DFT results

Q: What does PET-OMat-S (machine-learned potential) give for a Ge_Al center in AlCu2Pt in I-4m2, #119 (site fraction 1/8)?
A: The substitution energy is 1.21 eV.

Q: What does r2SCAN+rVV10 give for a Ni_Pt center (site 2 of 2) in AuPt3Zn4 in P4/mmm, #123 (site fraction 1/12) (remark: doubtful: it includes the strain energy of another functional's geometry)?
A: The substitution energy is 0.81 eV.

Q: What does r2SCAN+SOC give for an As_Sb center (site 3 of 3) in AgIr3La2Sb4 in C222, #21 (site fraction 1/12) (remark: doubtful: it includes the strain energy of another functional's geometry)?
A: The substitution energy is -0.13 eV.

Q: What does r2SCAN+D3(BJ) give for a Br_I center in a sheet of CaITeTl (site fraction 1/9)?
A: The substitution energy is -0.56 eV.

Task: estimate the DFT (PBEsol) result for a P_As center in As2B3Sb in I-4m2, #119 (site fraction 1/10).
Answer: substitution energy -0.61 eV

Q: What does vdW-DF2 give for an Os_Fe center (next to 7 Fe, 3 Ni and 4 P) in Fe2NiP in P1, #1 (site fraction 1/16) (remark: doubtful: it includes the strain energy of another functional's geometry)?
A: The substitution energy is 0.92 eV.

Q: What does PBEsol+D3 give for a Ga_Hg center in HgNa2Se4Sn in I-4, #82 (site fraction 1/4) (remark: doubtful: it includes the strain energy of another functional's geometry)?
A: The substitution energy is -0.58 eV.

Task: estimate the optB86b-vdW result for Hf substituting for Sc in Sc2TiB6 in P-31m (1 in 12) (remark: doubtful: it includes the strain energy of another functional's geometry).
Answer: substitution energy -0.57 eV

Task: estimate the PET-OMat-S (machine-learned potential) result for an Ag_Au center (next to 4 Al, 1 Au and 5 Mn) in AlAu3Mn2 in P4mm, #99 (site fraction 1/12).
Answer: substitution energy 0.68 eV

Task: estimate the hybrid DFT (HSE06) result for a N_O center (site 6 of 7) in MoO7SeZn2 in P2_1, #4 (site fraction 1/28).
Answer: substitution energy 5.04 eV

Task: estimate the PET-OMat-S (machine-learned potential) result for a Mn_Cd center in cadmium cyanamide (CdCN2) in R-3m, #166 (site fraction 1/13).
Answer: substitution energy -0.32 eV

Q: What does vdW-DF3-opt2 give for a Cd_Ta center in AlB2-type tantalum diboride in P6/mmm, #191 (site fraction 1/24) (remark: doubtful: it includes the strain energy of another functional's geometry)?
A: The substitution energy is 4.48 eV.